Computed values

Ga8Sb3Se8 [P-3]
functional: an optimally tuned hybrid (PBE-based, with a spin-orbit correction)
computed difference between the minimum direct gap and the fundamental gap with the optimally tuned hybrid functional: 0.00 eV

lead aluminum oxide Pb4Al2O7 [P-3]
functional: r2SCAN meta-GGA
electron DOS mass: 0.63 m₀
m*_DOS,h: 0.53 m₀
⟨mh*⟩ (r²SCAN): 0.54 m₀
minimum energy separation to the next conduction band for states near the CBM: 1.65 eV
lightest principal electron mass: 0.35 m₀
heaviest principal electron mass: 0.53 m₀

scandium hafnium nitride ScHfN2 [P4/mmm], (110) face
functional: r2SCAN meta-GGA
workfunction: 1.94 eV

HfCu6Ga6 [Immm]
functional: r2SCAN meta-GGA
net magnetic moment μ: 0.00 Bohr magnetons per atom

cesium platinum telluride Cs2PtTe2 [Immm], (010) face
functional: r²SCAN+rVV10
surface energy: 0.43 J m-2

Rh3SnBi intermetallic [Pnma], (001) face
functional: r2SCAN meta-GGA
remark: on (001), C next to Rh, O to Rh and Sn
dissociative chemisorption energy of CO2 with fragments on neighbouring sites at the r²SCAN level: -0.22 eV

barium strontium platinum oxide BaSrPt2O6 [Pmmn]
functional: r2SCAN meta-GGA
crystal density: 9.03 g/cm³
signed distance to the hull of all other phases (positive above): 68 meV/atom
atomization energy per atom: 4.89 eV atom⁻¹

Zr4C2O3 [R-3m]
functional: r2SCAN meta-GGA
net magnetic moment μ: 0.00 Bohr magnetons per atom

Chevrel-phase ThMo6S8
functional: HSE06 hybrid DFT
computed band gap: 1.37 eV

ordered Mg0.5Zn0.5O [Pmmn]
functional: r2SCAN meta-GGA
high-frequency dielectric constant ε∞ (r2SCAN): 3.76

zirconium tin carbide Zr3SnC [Pm-3m]
functional: r2SCAN meta-GGA
crystal density: 7.07 g/cm³
signed distance to the hull of all other phases (positive above): 175 meV/atom
atomization energy per atom: 6.21 eV atom⁻¹
electronic DOS g(EF): 0.72 per eV per atom

Ga7AlSb8 [F-43m], (110) surface
functional: RPBE
remark: relaxed again to a volume 9% larger than its try's
ΔE_C (RPBE): 4.02 eV